Simulation summary

S₂SeSiY₄ (space group P2/m), Lu_{Y} center (next to 3 S, 1 Se and 2 Si), on 1 of 16 sublattice sites | r²SCAN | lattice constant a: 6.918 Å | unit cell dimension b: 4.006 Å | unit-cell edge length c: 6.990 Å | mean distance between the dopant and its 6 nearest neighbours: 2.802 Å | relative change in volume per atom: -0.469 %